Simulation summary

We ran PET-OMat-S (machine-learned potential) on a neutral N interstitial in ZrIrPt2 (P4/mmm) (32-atom cell, from the pure elements) and found that its formation energy is 1.91 eV.
We ran r²SCAN+D3(BJ) on a neutral Ag vacancy defect (10-fold site) in Ag5Br2F3 (C2/m, No. 12) (30-atom cell, chemical potentials of the pure elements) (remark: doubtful: it includes the strain energy of another functional's geometry) and found that its formation energy is 0.76 eV.
When neutral interstitial H in ordered Sc2Cd0.5Zn0.5O4 (F-43m, No. 216) (28-atom cell, chemical potentials of the pure elements) is calculated with MACE-MPA-0 (machine-learned potential), the formation energy is 0.51 eV.
We ran r²SCAN+D3(BJ)+SOC on a neutral Zn vacancy defect (next to 2 Se and 2 Te) in ordered ZnS0.25Se0.5Te0.25 (Amm2, No. 38) (32-atom cell, chemical potentials of the pure elements) and found that its formation energy is 2.40 eV.
When a neutral Br vacancy defect (site 6 of 6) in Br6CsLi2Y (P1, No. 1) (30-atom cell, chemical potentials of the pure elements) is calculated with DFT-r2SCAN, the formation energy is 4.35 eV.
We ran DFT-r2SCAN on neutral Nb on the Co site in Co4NbNi (F-43m, No. 216) (24-atom cell, chemical potentials of the pure elements) and found that its formation energy is 1.09 eV.
When a neutral Zn interstitial in Sr4Zn (I4/mmm, No. 139) (25-atom supercell, Zn-rich conditions) is calculated with DFT-r2SCAN, the formation energy is 0.09 eV.
When a neutral Ge vacancy defect (site 1 of 3) in ordered Sn0.5Ge0.5 (P21, No. 4) (24-atom supercell, Sn-rich conditions) is calculated with DFT-PBEsol, the formation energy is 1.43 eV.
When a neutral As vacancy defect in AsNi5Zr (P4/mmm, No. 123) (28-atom cell, chemical potentials of the pure elements) is calculated with DFT-PBEsol, the formation energy is 2.29 eV.
We ran DFT (LDA) on neutral Sn on the Sc site in AgScSe4Sn2 (P2/m, No. 10) (32-atom cell, chemical potentials of the pure elements) (remark: doubtful: it includes the strain energy of another functional's geometry) and found that its formation energy is 2.53 eV.
When a neutral Cd-on-Mg antisite in MgCdO2 (Pmmn) (32-atom cell, from the pure elements) is calculated with DFT-r2SCAN, the formation energy is 3.55 eV.
When a neutral In vacancy defect in In2ScZn (Cmcm, No. 63) (32-atom cell, chemical potentials of the pure elements) is calculated with DFT-PBEsol, the formation energy is 1.31 eV.